Computed values

HSE06 on r2SCAN geometries run on non-crystalline InGaZnO4 formed by cooling at 270 kelvin per picosecond, Zn atom (neighbours O at 1.86, 1.94, 2.08 and 2.11 Å; nearest metal In at 3.02 Å; 2.69 Å from the defect) at an O vacancy (charge +2; the missing O was bonded to 1 In, 1 Ga and 1 Zn; nearest metals In at 2.6 Å, Zn at 2.7 Å, Zn at 2.8 Å, Ga at 2.9 Å and In at 3.1 Å) (remark: such values missed their lab check; a learned potential made the glass; includes a lasting rearrangement of the glass) finished: quadrupole coupling C_Q of ⁶⁷Zn = 44.6 MHz, field-gradient asymmetry η = 0.69